Calculated properties

r2SCAN run on monoclinic Rb2In2HfO6 (rubidium indium hafnium oxide) (C2/m, No. 12) finished: net magnetic moment = 0.00 μB/atom
PBE run on cubic ThAs (thorium arsenide) (Pm-3m, No. 221), (211) face finished: work function = 3.30 eV
LDA run on Tl dissolved in Cu at 100°C under −0.8 GPa (remark: positive pressure is hydrostatic tension) finished: solute-vacancy binding energy = 0.486 eV, exchange barrier = 0.318 eV, solute's relaxation volume = 11.8 Å³, log10 of the solute's D in cm²/s = -25.97
LDA run on La on 3-plane MgS on GaP(110) finished: electron barrier = 1.35 eV, log10 of the density of mid-gap states = 12.52 per eV and cm², work of separation = 1.52 J/m²